Computed values

Mn3 Ti2 Zr1 in R3m, (11-20) surface | r2SCAN | WF: 3.9 eV
O7 Sn1 Ti1 W1 in P-1 | r2SCAN | calculated direct gap E_g^dir: 3.13 eV
TiGeO2 in Cmmm | r2SCAN+U (remark: the magnetic order is undecided) | total magnetic moment per atom: 0.0 Bohr magnetons per atom
Co1 In1 O5 Te1 in Pc | r2SCAN+U+rVV10 | ρ_calc: 6.63 g/cc | energy relative to competing phases: 123 meV atom⁻¹